Within optB86b-vdW on r²SCAN geometries, a Be-for-Ru substitution (Be_Ru) in RuTi (Pm3̄m, No. 221) (rich limits from the elemental reference phases or the onset of spontaneous vacancy formation, neglecting secondary compound phases) (remark: not checked against measurements) is found to have a solution energy of Be under Ru-rich conditions, relative to bulk Be of 1.48 eV and a solution energy of Be under Ti-rich conditions, relative to bulk Be of -0.04 eV. A Ta-for-Zr substitution (Ta_Zr) in B₂Zr (P6/mmm, No. 191) (rich limits from the elemental reference phases or the onset of spontaneous vacancy formation, neglecting secondary compound phases) was studied in r²SCAN (remark: not checked against measurements; may not be converged with the cell's size), where its solution energy of Ta under Zr-rich conditions, relative to bulk Ta equals 1.01 eV and its solution energy of Ta under B-rich conditions, relative to bulk Ta equals -2.19 eV. The B–vacancy complex in Fe (Im3̄m, No. 229) (spin-polarized (FM), CN(B–Fe) = 14, incl. vacancy formation energy, B reference: α-rhombohedral B) was studied in r²SCAN on rescaled RPBE geometries (remark: not checked against measurements; this functional tends to overestimate metals' moments), where its heat of solution without zero-point correction equals 0.73 eV. One He atom in amorphous In2O3 (at one cell's lowest site, centred 2.6 Å from the nearest atom of the undisturbed glass, closest contact He to O 2.62 Å) was studied in r²SCAN on r²SCAN+rVV10 geometries (remark: not checked against measurements; a learned potential made the glass), where its solution energy (relative to the free gas, negative if bound) equals 0.13 eV. Within PBEsol on r²SCAN geometries, a Be-for-Ni substitution (Be_Ni) in Al₃Ni₂ (P3̄m1, No. 164) (rich limits from the elemental reference phases or the onset of spontaneous vacancy formation, neglecting secondary compound phases) (remark: not checked against measurements) is found to have a solution energy of Be under Ni-rich conditions, relative to bulk Be of 1.39 eV and a solution energy of Be under Al-rich conditions, relative to bulk Be of -0.16 eV. C at a vacancy trap on the Ti sublattice of NTi (Fm3̄m, No. 225) (C coordinated by 1 N, host N off-site, including the vacancy formation energy, C supplied by CH₄ with H₂ given off, μ_Ti of elemental Ti) was studied in RPBE on rescaled r²SCAN geometries (remark: not checked against measurements), where its heat of solution without zero-point correction equals 8.44 eV and its energy of solution corrected for zero-point vibrations using r2SCAN frequencies equals 7.94 eV. Within PBEsol on rescaled r²SCAN geometries, C at a vacancy trap on the Si sublattice of Si₂V (P6₂22, No. 180) (C coordination: 5 Si + 5 V, vacancy E_f included, reference states: C (diamond) and pure Si) (remark: not checked against measurements) is found to have a heat of solution without zero-point correction of 3.33 eV. Within PBEsol on r²SCAN geometries, a Fe-for-W substitution (Fe_W) in NW (Pm3̄m, No. 221) (remark: not checked against measurements) is found to have a dissolution energy of Fe with elemental bulk Fe and W as reference states of 1.76 eV. S at a vacancy trap on the N sublattice of NTi₂ (P4₂/mnm, No. 136) (sulfur absorbed from gaseous S₂ at a site bordered by 6 Ti, counting the cost of creating the vacancy by moving one N to its elemental phase) was studied in PBEsol on rescaled r²SCAN geometries (remark: not checked against measurements), where its heat of solution without zero-point correction equals 1.67 eV and its energy of solution corrected for zero-point vibrations using r2SCAN frequencies equals 1.73 eV. A Re-for-Os substitution (Re_Os) in AlOs (Pm3̄m, No. 221) was studied in PBEsol on r²SCAN geometries (remark: not checked against measurements), where its dissolution energy of Re with elemental bulk Re and Os as reference states equals 0.70 eV. Within RPBE on rescaled r²SCAN geometries, O trapped at a vacancy of Ta in Ta2C (P-3m1) (O next to 5 Ta and 1 C, host C displaced off the lattice sites, including the vacancy's formation, O taken from H2O with release of H2, removed Ta referred to the pure element) (remark: not checked against measurements) is found to have a heat of solution without zero-point correction of 4.37 eV and an energy of solution corrected for zero-point vibrations using r2SCAN frequencies of 4.16 eV. Within optB86b-vdW on r²SCAN geometries, a Zr-for-Si substitution (Zr_Si) in Ni₂Si (Pnma, No. 62) (rich limits from the elemental reference phases or the onset of spontaneous vacancy formation, neglecting secondary compound phases) (remark: not checked against measurements) is found to have a solution energy of Zr under Ni-rich conditions, relative to bulk Zr of -0.55 eV and a solution energy of Zr under Si-rich conditions, relative to bulk Zr of 1.06 eV. Within RPBE on rescaled r²SCAN geometries, B trapped at a vacancy of O in IrO2 (P42/mnm) (B next to 3 O, host Ir displaced off the lattice sites, including the vacancy's formation, B taken from B2H6 with release of H2, removed O referred to the pure element) (remark: not checked against measurements) is found to have a heat of solution without zero-point correction of 2.11 eV and an energy of solution corrected for zero-point vibrations using r2SCAN frequencies of 1.81 eV. Within PBEsol on r²SCAN geometries, a Hf-for-Si substitution (Hf_Si) in Si₂Zr (Cmcm, No. 63) (lowest-energy inequivalent site, rich limits bounded by the elemental phases or spontaneous vacancy formation, competing compounds not considered) (remark: not checked against measurements) is found to have a solution energy of Hf under Zr-rich conditions, relative to bulk Hf of 0.26 eV and a solution energy of Hf under Si-rich conditions, relative to bulk Hf of 1.40 eV. A Mn-for-vanadium substitution (Mn_V) in NV₂ (P3̄1m, No. 162) (rich limits from the elemental reference phases or the onset of spontaneous vacancy formation, neglecting secondary compound phases) was studied in optB86b-vdW on r²SCAN geometries (remark: not checked against measurements), where its solution energy of Mn under V-rich conditions, relative to bulk Mn equals 1.22 eV and its solution energy of Mn under N-rich conditions, relative to bulk Mn equals -0.43 eV. A Re-for-Nb substitution (Re_Nb) in Al₃Nb (I4/mmm, No. 139) was studied in optB86b-vdW on r²SCAN geometries (remark: not checked against measurements), where its dissolution energy of Re with elemental bulk Re and Nb as reference states equals 1.23 eV.